First-principles data

crystal, space group, system, functional, remark, isotropic component of the tin-119 hyperfine tensor [MHz], axial component b of the tin-119 hyperfine tensor (A∥ = A_iso + 2b) [MHz]
rutile SnO2, P42/mnm, "Al on Sn's site next to Sb on Sn's site, charge +1, spin 1/2, about C1 symmetry, nucleus: Sn with 6 O at 2.03 to 2.22 Å, 2.22 Å from the atom with the most spin, the lower in isotropic coupling's size of 2 such", PBEsol on HSE06 geometries, the isotropic part lacks core polarization, 138, 4.28
monoclinic HfO2, P21/c, "Sn on Hf's site next to Sn on Hf's site, charge -1, spin 1/2, about C1 symmetry, nucleus: Sn with 6 O at 2.06 to 2.43 Å, part of the defect and with the most spin", HSE06, this charge is never the stable one; the isotropic part lacks core polarization, -24936, -78.3